Calculated properties

compound; space group; case; method; result
ScZn11Al; Imm2; -; r²SCAN; net spin moment 0.00 μB per atom
CaCu2Si2(103) surface; I4/mmm, no. 139; -; r²SCAN; surface energy 1.20 J/m2
La2YO3; P-3m1; -; r²SCAN+rVV10; "ρ 7.27 g/cm3; decomposition energy (negative if stable) 41 meV atom⁻¹; cohesive energy 6.72 eV atom⁻¹; electronic density of states at the Fermi level N(EF) 0.47 per eV per atom"
larnite (Ca2SiO4); -; v_O⁰; r²SCAN with the RPA's correction; V_O formation energy (RPA-corrected) 6.08 eV
Zn2Ta2O7; C2/m; -; r²SCAN; high-frequency dielectric constant ε∞ (r2SCAN) 3.82
Zn5Se4S(01-120) surface; R3m, no. 160; -; band alignment in G0W0 (on r²SCAN's bands); "quasiparticle ionisation energy (IE) from G_0W_0 6.88 eV; EA (G0W0, most stable surface) 4.09 eV"
MnPt5; Cmmm; -; r²SCAN; formation energy -0.36 eV atom⁻¹
LuYO2(O2); Cm, no. 8; -; r²SCAN; mean atomic volume 12.5 Å^3/atom
RhW23N48; C222, no. 21; -; r²SCAN; mean atomic volume 20.7 Å^3/atom
Ti2SbS6; C2/m, no. 12; -; r²SCAN+rVV10; "ρ 3.57 g/cm3; decomposition energy (negative if stable) 46 meV atom⁻¹; cohesive energy 4.51 eV atom⁻¹; electronic density of states at the Fermi level N(EF) 0.23 per eV per atom"
LaRhCu; Imma; -; r²SCAN; mean energy for a set of vacant lattice sites 0.75 eV
parakeldyshite (Na2ZrSi2O7); P-1, no. 2; v_O⁰, at the O-rich extreme; r²SCAN; formation energy E_f 5.88 eV